TASK gives an isolated sheet of MnSnSe₄ in P2/m (2 layers) an ionization energy of 5.9 eV.
PET-OMAD-S (machine-learned potential) predicts that a (001)-oriented surface of SrAg₂Te₂ in C2/c (13.5 Å film) has a surface energy of 0.1 J/m2.
PBEsol+D3 gives Al2PN in Cm (remark: doubtful) a mean electron effective mass of 0.26 m_e.
LDA gives I substituting for Te (6-fold site) in Bi2Te3-type In2Te3 in R-3m (1 in 21) (remark: doubtful: it includes the strain energy of another functional's geometry) a substitution energy of -0.5 eV.